Simulation summary

With r2SCAN, we obtain for hexagonal RuCrSr2O6 (space group P63mc, hexagonal) a net magnetic moment μ of 0.0 μ_B/atom.

With r²SCAN+rVV10, we obtain for Ba2NH (space group R-3m) a mass per unit volume of 5.11 g/cm^3, a decomposition energy ΔEd (compound minus competing phases) of 19 meV per atom and a cohesive energy of 3.61 eV atom⁻¹.

Calculations on rhombohedral RbBr7 (space group R-3m, rhombohedral) with HSE06 yield a calculated VBM–CBM gap of 2.2 eV.

Calculations on HgTa2O6 (space group P21/c) with PBE yield a calculated VBM–CBM gap of 2.8 eV.

Calculations on trigonal DyLiS2 (space group P-3m1, trigonal) with vdW-DF3-opt2 yield an E_f of -1.9 eV atom⁻¹.

Calculations on Li2LaMg (space group F-43m) with r2SCAN yield a net magnetic moment μ of 0.0 μ_B/atom.

Calculations on trigonal V2Mn3S8 (space group P-3m1, trigonal) with PBE yield a net magnetic moment μ of 0.6 μ_B/atom.

With r2SCAN, we obtain for tetragonal CrMo2B2H (space group P4/mbm, tetragonal) a calculated VBM–CBM gap of 0.0 eV.

With r2SCAN, we obtain for tetragonal ZrPd2F8 (space group I422, tetragonal) (NM calculation) a mass per unit volume of 5.08 g/cm^3 and a cohesive energy of 4.40 eV atom⁻¹.

With r2SCAN, we obtain for hexagonal Be3Ni (space group P63/mmc, hexagonal) (NM calculation) an elastic shear modulus of 55 GPa and a Young's modulus E of 149 GPa.

With r2SCAN, we obtain for rhombohedral U2BN (space group R-3m, rhombohedral) a mass per unit volume of 14.79 g/cm^3, a decomposition energy ΔEd (compound minus competing phases) of 105 meV per atom, a cohesive energy of 6.35 eV atom⁻¹ and an electronic density of states at the Fermi level N(EF) of 1.04 per eV per atom.

With HSEsol, we obtain for beta-HfNBr (space group R-3m, rhombohedral) an E_f of -1.9 eV atom⁻¹.